Calculated properties

formula; space group; case; method; result
LaGeBO5 stillwellite; P31, trigonal; (10-10) surface plane, top layer O, then O, LaGe and O, from the bulk band edges; r2SCAN meta-GGA; E_vac − E_CBM 2.7 eV
LaCo0.5Ru0.5Si; P4/nmm, tetragonal; substitutionally disordered alloy; r2SCAN+rVV10; formation enthalpy -0.7 eV atom⁻¹
BiZnF6; P-31c, trigonal; -; r2SCAN meta-GGA; "shortest Zn–F bond length 2.00 Å; shortest Bi–F bond length 2.15 Å"
Ba1.5Sr0.5ZnWO6; Fm-3m; random alloy; r2SCAN meta-GGA; formation enthalpy -2.7 eV atom⁻¹
GeO; Pca21, orthorhombic; Ni_Ge center; r2SCAN+rVV10 with HSE06 band edges; "zero-phonon transition energy for hole capture by the q = -2 defect 1.38 eV; relaxation energy for hole capture in charge state -2 0.51 eV; average phonon energy for hole capture in charge state -2 49 meV; HR factor S, lower limit (h⁺ capture, charge state -2) 10.5; classical barrier for nonradiative hole capture in charge state -2 0.37 eV; emission peak energy for radiative hole capture in charge state -2 0.87 eV"
BaNpO2(PO4)·H2O; P21/c; (011) surface, ending in H (out of OH) over O (out of OH), NpO2 (out of NpO2H), O, H (out of NpO2H), H, H (out of OH), O (out of OH) and P; r2SCAN meta-GGA; perpendicular relaxation of the outermost hydrogen atoms away from the slab's central plane -1.24 Å
CaCo2O4; Pnma, orthorhombic; H_i center, in the growth that favours it most; r2SCAN with HSE06 band edges; "E_form at the VBM (q = +1) -0.23 eV; E_form at the VBM (q = 0) 1.86 eV"
wurtzite BP; P63mc, hexagonal; C_P center; HSE06 hybrid DFT; "acceptor level (0/-) above Ev 0.08 eV; acceptor level (0/-) below Ec 1.63 eV"
IOF3; P212121, orthorhombic; (010) surface plane, top layer F, then F, I and O, from the bulk band edges; r2SCAN+rVV10; E_vac − E_CBM 4.3 eV
CuN3; I41/amd; (100) surface, ending in CuN3 over N, from the bulk band edges; r2SCAN+rVV10; E_vac − E_CBM 3.4 eV
Ca2YTaO6; P21/c, monoclinic; -; r2SCAN meta-GGA; "shortest Ta–O bond length 1.98 Å; shortest Y–O bond length 2.23 Å; shortest Ca–O bond length 2.32 Å"
ordered Mg0.25Cd0.5Zn0.25Te; I-4, tetragonal; H_i center; HSE06 hybrid DFT; "transition level (+/-) above Ev 1.24 eV; transition level (+/-) below Ec 0.91 eV"